First-principles data

missing Si atom close to the HfSiO4/Si(001) heterointerface, HfSiO4/Si(001) interface 1 at the upper face of the Si, 4.6 Å deep in Si, site with Si coordination number 4 by HISS (remark: one site in one model; a nearby site is lower; a lower state of another sort isn't counted; not converged with the cell's size; the same calculation in HSE06 missed its lab check) -> (+1/0) charge transition level above the Si VBM 0.28 eV, (0/-1) charge transition level above the Si VBM 1.00 eV, (-1/-2) charge transition level above the Si VBM 1.40 eV
Si-Si + Cl complex at a regular bond near the nitrided SiO2/Si(001) interface, located in Si, interface 1 at a distance of 1.2 Å by DFT-HSE06 (remark: one site in one model; a metastable level; the defect moves or rebonds away from this site; this method missed its lab check) -> (+1/0) charge transition level above the Si VBM 0.79 eV, (0/-1) charge transition level above the Si VBM 0.22 eV
O vacancy near the interface of a ZrO2 and SiO2 bilayer on Si(001), ZrO2 outermost, located 4.7 Å into the amorphous ZrO2 film from interface 3, the second SiO2/ZrO2 interface, bonded to 3 Zr atoms by TASK (remark: one site in one model; a metastable level in HSE06; the same calculation in HSE06 missed its lab check) -> (+1/0) charge transition level above the Si VBM 0.47 eV
an O vacancy with added 2 H near the interface of Si4O5N2 on Si(001), 4.7 Å into the amorphous Si4O5N2 from interface 1 by DFT-r2SCAN (remark: one site in one model; one charge is only metastable; the passivant doesn't stay bonded at the defect; the defect moves or rebonds away from this site; its rebonding leaves an atom further out short of a bond; the same calculation in HSE06 missed its lab check) -> (+4/+3) charge transition level above the Si VBM -1.36 eV, (+3/+2) charge transition level above the Si VBM -0.63 eV
N_Si–H complex near the Si(001)/HfO2 interface, 2.1 Å into the silicon from its upper (001) interface with HfO2 (interface 1) by DFT-HSE06 (remark: one site in one model; one charge is only metastable; includes a wider rearrangement of the stack; its depth differs with its charge; this method missed its lab check) -> (+1/0) charge transition level above the Si VBM -0.18 eV